First-principles data

We ran HISS on Mn on B's site in cubic BAs [F-43m] (net spin 3 μB at charge +1 and 4 μB at charge 0) (remark: may be a broken-symmetry spin state) and found that its total mass-weighted distortion ΔQ (+1/0) is 1.66 amu^½ Å and its largest shift in atomic position between the relaxed +1 and 0 charge states is 0.08 Å. When Ga on Hf's site next to a vacancy of O in HfZrO4 [Pc] (on the O site with 2 Hf + 1 Zr neighbours at a mean 2.11 Å, net spin 0 μB at charge -1 and 1 μB at charge -2) is calculated with r2SCAN, the total mass-weighted distortion ΔQ (-1/-2) is 3.61 amu^½ Å and the largest shift in atomic position between the relaxed -1 and -2 charge states is 0.34 Å. We ran DD-r2SCAN on W incorporated on the Hf sublattice (WHf) in polar orthorhombic HfO₂ [Pca2₁] (M_tot = 1 μ_B at q = -5, M_tot = 0 μ_B at q = -6) (remark: one charge is never the lowest (negative U); the same atoms are lower as another defect; an unsure charge correction) and found that its total mass-weighted distortion ΔQ (-5/-6) is 7.28 amu^½ Å and its largest shift in atomic position between the relaxed -5 and -6 charge states is 0.45 Å. When interstitial Si in diamond cubic Si [Fd-3m] (net spin 0 μB at charge 0 and 1 μB at charge -1) is calculated with HSE06, the total mass-weighted distortion ΔQ (0/-1) is 1.01 amu^½ Å and the largest shift in atomic position between the relaxed 0 and -1 charge states is 0.07 Å. When Sn on Ti's site in anatase TiO2 [I41/amd] (net spin 1 μB at charge +1 and 0 μB at charge 0) is calculated with HISS, the total mass-weighted distortion ΔQ (+1/0) is 2.48 amu^½ Å and the largest shift in atomic position between the relaxed +1 and 0 charge states is 0.20 Å. We ran HISS on a pair made of a Ga-site vacancy and Ca incorporated on the Ga sublattice (VGa–CaGa) in β-Ga₂O₃ [C2/m] (on a 4-coordinated Ga (⟨Ga–O⟩ = 1.84 Å) and a 6-coordinated Ga (⟨Ga–O⟩ = 2.00 Å), M = 2 μB (q = +2) and 1 μB (q = +1), metastable structure at q = +2, +1) (remark: one charge is never the lowest (negative U); the same atoms are lower as another defect; may be a broken-symmetry spin state) and found that its total mass-weighted distortion ΔQ (+2/+1) is 2.64 amu^½ Å and its largest shift in atomic position between the relaxed +2 and +1 charge states is 0.21 Å. We ran HSE06 on interstitial N in C [Fd-3m] (net spin 1 μB at charge 0 and 0 μB at charge -1) and found that its total mass-weighted distortion ΔQ (0/-1) is 0.24 amu^½ Å and its largest shift in atomic position between the relaxed 0 and -1 charge states is 0.02 Å. We ran HSE06 on interstitial H near the a-ZrO₂/a-Al₂O₃ interface (1.4 Å from interface 2 in a-Al₂O₃, bonded to 1 O for q = +1 and to 1 Zr for q = -1) (remark: one site in one model; includes a wider rearrangement of the stack; its depth differs with its charge; this method missed its lab check; includes rebonding) and found that its mass-weighted distortion ΔQ (+1/-1) is 16.5 amu^½ Å.